First-principles data

C12H12Ag2CoN8 (P-421c) by r²SCAN+rVV10 => average Bader volume of Ag 24.9 Å^3, average Bader volume of Co 12.3 Å^3, average Bader volume of C 10.6 Å^3, average Bader volume of N 13.7 Å^3, average Bader volume of H 6.5 Å^3
La3NiCu3 (Imm2) by r2SCAN => average Bader volume of La 25.2 Å^3, average Bader volume of Ni 18.6 Å^3, average Bader volume of Cu 22.1 Å^3
Na5Ti2Si2O9(PO4) (P-1) by r2SCAN => average Bader volume of Na 8.5 Å^3, average Bader volume of Ti 6.9 Å^3, average Bader volume of Si 2.8 Å^3, average Bader volume of P 2.8 Å^3, average Bader volume of O 15.8 Å^3
Fe3Al2Ge3 (P-1) by r2SCAN => average Bader volume of Fe 14.8 Å^3, average Bader volume of Al 7.6 Å^3, average Bader volume of Ge 16.1 Å^3
CaGeO3 (C2/c) by r2SCAN => average Bader volume of Ca 11.8 Å^3, average Bader volume of Ge 8.1 Å^3, average Bader volume of O 15.7 Å^3
ordered MgTe0.8S0.2 (I-4m2) by r²SCAN+rVV10 => average Bader volume of Mg 7.3 Å^3, average Bader volume of Te 57.6 Å^3, average Bader volume of S 41.6 Å^3
Li2SnTeO6 (Pnn2) by r2SCAN => average Bader volume of Li 3.1 Å^3, average Bader volume of Sn 10.0 Å^3, average Bader volume of Te 8.5 Å^3, average Bader volume of O 14.1 Å^3
Hf4PdGa (P4/mcc) by r2SCAN => average Bader volume of Hf 18.7 Å^3, average Bader volume of Pd 21.6 Å^3, average Bader volume of Ga 21.1 Å^3
LaMnGa6 (P4/mmm) by r2SCAN => average Bader volume of La 22.9 Å^3, average Bader volume of Mn 14.2 Å^3, average Bader volume of Ga 19.1 Å^3
ZrCo2Ga3 (Cmcm) by r2SCAN => average Bader volume of Zr 15.2 Å^3, average Bader volume of Co 13.6 Å^3, average Bader volume of Ga 15.1 Å^3
CsCaCuF6 (Imma) by r2SCAN => average Bader volume of Cs 36.8 Å^3, average Bader volume of Ca 12.0 Å^3, average Bader volume of Cu 6.9 Å^3, average Bader volume of F 15.4 Å^3
Sr3Ni (Cmcm) by r²SCAN+rVV10 => average Bader volume of Sr 33.7 Å^3, average Bader volume of Ni 49.4 Å^3